Calculated properties

| crystal | system | method | d_Zn-O (new bond, final state) [Å] |
|---|---|---|---|
| GaAs(110) fully covered by OH on the top Ga sites and H on the top As sites, one per site | reaction O-H* + ZnEt2 → O-ZnEt* + C2H6 (first ligand exchange), 1.35 nm² cell | r²SCAN+rVV10 | 1.81 |